DFT results

O-covered W(110) (0.50 ML, threefold sites, 2×1), adsorbed product of the step HfCl4 → HfCl3* + Cl*, surface coverage 0.88 nm⁻²; r²SCAN on r²SCAN+rVV10 geometries (remark: the product may have lower forms); work function with the adsorbate 5.12 eV
clean Pd(111), reacted Si2H6 (split into 2 × SiH (on Pd) and 4 × H (on Pd)), surface coverage 0.95 nm⁻²; r²SCAN on r²SCAN+rVV10 geometries (remark: other products may be lower); work function with the adsorbate 4.84 eV